GaP (F-43m, no. 216), interstitial Ni at the core of the 30° Shockley partial dislocation with P core atoms, Burgers vector 1/6⟨112⟩, line along ⟨110⟩, glide plane (111), core structure: glide set, with its core atoms paired along the line, one defect per 15.4 Å of line
functional: dielectric-dependent r2SCAN hybrid on r2SCAN geometries
remark: the same calculation in r2SCAN missed its lab check in Si; includes the potential of a charged line, which depends on the cell
Eb to the dislocation (Eb > 0 attractive), EF at midgap, q_core = -1, q_bulk = 0: 1.02 eV